Computed values

binary-encounter-Bethe (BEB) theory on G0W0 levels//ωB97X-D3(BJ) gives gaseous SiH3(iBu) (name: isobutylsilane) (remark: not checked against measurements) a total electron ionization cross section at 12 eV of 0.157 Å², a total electron ionization cross section at 15 eV of 1.93 Å², a total electron ionization cross section at 20 eV of 5.85 Å², a total electron ionization cross section at 30 eV of 11.4 Å², a total electron ionization cross section at 50 eV of 15.6 Å² and a total electron ionization cross section at 70 eV of 16.3 Å².
binary-encounter-Bethe (BEB) theory on G0W0 levels//ωB97X-D3(BJ) predicts that gaseous GeMe3F (name: fluorotrimethylgermane) (remark: not checked against measurements) has a total electron ionization cross section at 12 eV of 0.205 Å², a total electron ionization cross section at 15 eV of 1.10 Å², a total electron ionization cross section at 20 eV of 4.24 Å², a total electron ionization cross section at 30 eV of 8.85 Å², a total electron ionization cross section at 50 eV of 12.7 Å² and a total electron ionization cross section at 70 eV of 13.6 Å².
binary-encounter-Bethe (BEB) theory on G0W0 levels//ωB97X-D3(BJ) predicts that gaseous SiHFClI (name: chlorofluoroiodosilane) (remark: not checked against measurements) has a total electron ionization cross section at 12 eV of 0.502 Å², a total electron ionization cross section at 15 eV of 2.14 Å², a total electron ionization cross section at 20 eV of 5.02 Å², a total electron ionization cross section at 30 eV of 8.98 Å², a total electron ionization cross section at 50 eV of 11.9 Å² and a total electron ionization cross section at 70 eV of 12.3 Å².
binary-encounter-Bethe (BEB) theory on G0W0 levels//ωB97X-D3(BJ) gives gaseous S(O)H2 (name: dihydridooxosulfur) (remark: not checked against measurements) a total electron ionization cross section at 12 eV of 0.210 Å², a total electron ionization cross section at 15 eV of 0.737 Å², a total electron ionization cross section at 20 eV of 1.91 Å², a total electron ionization cross section at 30 eV of 3.75 Å², a total electron ionization cross section at 50 eV of 5.38 Å² and a total electron ionization cross section at 70 eV of 5.80 Å².
binary-encounter-Bethe (BEB) theory on G0W0 levels//ωB97X-D3(BJ) gives gaseous Nb(SiH3)F4 (name: tetrafluoro(silyl)niobium) (remark: not checked against measurements) a total electron ionization cross section at 12 eV of 0.197 Å², a total electron ionization cross section at 15 eV of 0.909 Å², a total electron ionization cross section at 20 eV of 3.42 Å², a total electron ionization cross section at 30 eV of 7.64 Å², a total electron ionization cross section at 50 eV of 11.4 Å² and a total electron ionization cross section at 70 eV of 12.6 Å².
binary-encounter-Bethe (BEB) theory on G0W0 levels//ωB97X-D3(BJ) predicts that gaseous CHF=CH (name: 2-fluorovinyl radical) (remark: not checked against measurements) has a total electron ionization cross section at 12 eV of 0.153 Å², a total electron ionization cross section at 15 eV of 0.590 Å², a total electron ionization cross section at 20 eV of 1.51 Å², a total electron ionization cross section at 30 eV of 3.26 Å², a total electron ionization cross section at 50 eV of 4.94 Å² and a total electron ionization cross section at 70 eV of 5.48 Å².
binary-encounter-Bethe (BEB) theory on G0W0 levels//ωB97X-D3(BJ) gives gaseous GeF2Br2 (name: dibromodifluorogermane) (remark: not checked against measurements) a total electron ionization cross section at 12 eV of 0.0405 Å², a total electron ionization cross section at 15 eV of 1.36 Å², a total electron ionization cross section at 20 eV of 4.12 Å², a total electron ionization cross section at 30 eV of 8.13 Å², a total electron ionization cross section at 50 eV of 11.5 Å² and a total electron ionization cross section at 70 eV of 12.3 Å².
binary-encounter-Bethe (BEB) theory on G0W0 levels//ωB97X-D3(BJ) predicts that gaseous RuO2F (name: fluorodioxoruthenium) (remark: not checked against measurements) has a total electron ionization cross section at 12 eV of 0.109 Å², a total electron ionization cross section at 15 eV of 0.568 Å², a total electron ionization cross section at 20 eV of 2.16 Å², a total electron ionization cross section at 30 eV of 4.78 Å², a total electron ionization cross section at 50 eV of 7.39 Å² and a total electron ionization cross section at 70 eV of 8.36 Å².
binary-encounter-Bethe (BEB) theory on G0W0 levels//ωB97X-D3(BJ) predicts that gaseous TaCl4(OMe) (name: tetrachloro(methoxo)tantalum) (remark: not checked against measurements) has a total electron ionization cross section at 12 eV of 0.293 Å², a total electron ionization cross section at 15 eV of 2.96 Å², a total electron ionization cross section at 20 eV of 8.38 Å², a total electron ionization cross section at 30 eV of 15.7 Å², a total electron ionization cross section at 50 eV of 21.4 Å² and a total electron ionization cross section at 70 eV of 22.6 Å².
binary-encounter-Bethe (BEB) theory on Hartree-Fock orbitals with an ωB97M-V threshold predicts that gaseous InH(OH)2 (name: hydridodihydroxoindium) (remark: not checked against measurements) has a total electron ionization cross section at 12 eV of 0.0761 Å².
binary-encounter-Bethe (BEB) theory on G0W0 levels//ωB97X-D3(BJ) gives gaseous hfac (name: the neutral radical of the hexafluoroacetylacetonato ligand) (remark: not checked against measurements) a total electron ionization cross section at 12 eV of 0.0351 Å², a total electron ionization cross section at 15 eV of 0.462 Å², a total electron ionization cross section at 20 eV of 2.46 Å², a total electron ionization cross section at 30 eV of 7.64 Å², a total electron ionization cross section at 50 eV of 13.7 Å² and a total electron ionization cross section at 70 eV of 16.2 Å².
binary-encounter-Bethe (BEB) theory on G0W0 levels//ωB97X-D3(BJ) predicts that gaseous AlMe(OH)2 (name: dihydroxo(methyl)aluminium) (remark: not checked against measurements) has a total electron ionization cross section at 12 eV of 0.0841 Å², a total electron ionization cross section at 15 eV of 1.03 Å², a total electron ionization cross section at 20 eV of 3.22 Å², a total electron ionization cross section at 30 eV of 6.40 Å², a total electron ionization cross section at 50 eV of 9.15 Å² and a total electron ionization cross section at 70 eV of 9.85 Å².
binary-encounter-Bethe (BEB) theory on Hartree-Fock orbitals with an ωB97M-V threshold predicts that gaseous RhF3 (name: rhodium trifluoride) (remark: not checked against measurements) has a total electron ionization cross section at 12 eV of 0.00511 Å² and a total electron ionization cross section at 15 eV of 0.0846 Å².
binary-encounter-Bethe (BEB) theory on Hartree-Fock orbitals with an ωB97M-V threshold gives gaseous ScCl3(PMe3) (name: trichloro(trimethylphosphine)scandium) (remark: not checked against measurements) a total electron ionization cross section at 12 eV of 0.315 Å², a total electron ionization cross section at 15 eV of 2.95 Å², a total electron ionization cross section at 20 eV of 8.58 Å², a total electron ionization cross section at 30 eV of 16.4 Å², a total electron ionization cross section at 50 eV of 22.6 Å² and a total electron ionization cross section at 70 eV of 23.8 Å².
binary-encounter-Bethe (BEB) theory on Hartree-Fock orbitals with an ωB97M-V threshold gives gaseous Co(SiH3)(CO)4 (name: tetracarbonyl(silyl)cobalt) (remark: not checked against measurements; its ionization threshold is unsure) a total electron ionization cross section at 12 eV of 0.741 Å² and a total electron ionization cross section at 15 eV of 1.77 Å².
binary-encounter-Bethe (BEB) theory on G0W0 levels//ωB97X-D3(BJ) predicts that gaseous ZrCl4(PH3) (name: tetrachloro(phosphine)zirconium) (remark: not checked against measurements) has a total electron ionization cross section at 12 eV of 0.316 Å², a total electron ionization cross section at 15 eV of 3.41 Å², a total electron ionization cross section at 20 eV of 9.28 Å², a total electron ionization cross section at 30 eV of 16.7 Å², a total electron ionization cross section at 50 eV of 22.1 Å² and a total electron ionization cross section at 70 eV of 22.8 Å².
binary-encounter-Bethe (BEB) theory on G0W0 levels//ωB97X-D3(BJ) gives gaseous AsOCl3 (name: trichlorooxoarsenic) (remark: not checked against measurements) a total electron ionization cross section at 12 eV of 0.0453 Å², a total electron ionization cross section at 15 eV of 1.31 Å², a total electron ionization cross section at 20 eV of 4.61 Å², a total electron ionization cross section at 30 eV of 9.31 Å², a total electron ionization cross section at 50 eV of 13.3 Å² and a total electron ionization cross section at 70 eV of 14.1 Å².
binary-encounter-Bethe (BEB) theory on G0W0 levels//ωB97X-D3(BJ) gives gaseous AlH2Et (name: ethyldihydridoaluminium) (remark: not checked against measurements) a total electron ionization cross section at 12 eV of 0.392 Å², a total electron ionization cross section at 15 eV of 1.67 Å², a total electron ionization cross section at 20 eV of 4.34 Å², a total electron ionization cross section at 30 eV of 7.77 Å², a total electron ionization cross section at 50 eV of 10.1 Å² and a total electron ionization cross section at 70 eV of 10.3 Å².